DFT results

| Crystal | Symmetry | Case | Method | Remark | Result |
|---|---|---|---|---|---|
| RuCoNiSi6 | P3m1 | +2% uniaxial strain along [11-20] | GGA-PBE | - | average transverse strain -0.641 % |
| Mg2SSe | P3m1 | -1% [0001] uniaxial strain | GGA-PBEsol | - | cell parameter a 4.133 Å; c-axis length 6.540 Å; density 2.740 g/cm3; average nearest-neighbor distance 2.474 Å; shortest S–X distance (X in the first shell) 2.443 Å; maximum first-shell bond length around sulfur 2.476 Å |
| W4NbC5 | I4/mmm | - | PET-OMat-S (machine-learned potential) | - | enthalpy of formation 0.09 eV/atom |
| WFeCo3Cu3 | P-4m2 | - | GGA-PBEsol | - | net magnetic moment μ 0.52 μB/atom |
| Si5Ge3 | P-43m | - | GGA-PBE | - | cell parameter a 5.565 Å; density 3.451 g/cm3; average nearest-neighbor distance 2.396 Å; shortest Ge–X distance (X in the first shell) 2.420 Å; maximum first-shell bond length around germanium 2.420 Å |
| TmSc | P-6m2 | - | GGA-PBE | - | average volume per atom 28.1 A^3/atom |
| TlAlPAs | R3m | - | GGA-PBE | - | average volume per atom 26.0 A^3/atom |
| Nb3TiO8 | Cmmm | -1.5% [010] uniaxial strain | DFT-LDA | - | average DOS within approximately ±0.4 eV of the Fermi level 0.549 states/eV per atom |
| Ta2Si2CGe3 | Cmm2 | under an applied pressure of 4 GPa | GGA-PBE | - | average DOS within approximately ±0.4 eV of the Fermi level 0.407 states/eV per atom |
| W4SSe7 | Pm | biaxial ε_∥ = +1%, (001) plane | PBE+D3(BJ) | doubtful | electron effective mass 0.49 m_0 |
| Cs2Ge2Br3I3 | Cm | - | HSE06@PBE | - | calculated electronic band gap 0.85 eV |
| TaNbP2 | P-6m2 | - | LDA+SOC | - | average DOS within approximately ±0.2 eV of the Fermi level 0.589 states/eV per atom; mean Fermi speed 3.441 10⁵ m/s |